Computed values

MgTa2F12 [R-3] by DFT-r2SCAN => mass density 4.94 g/cm^3, formation energy with respect to competing phases -40 meV/atom, cohesive energy per atom 5.46 eV atom⁻¹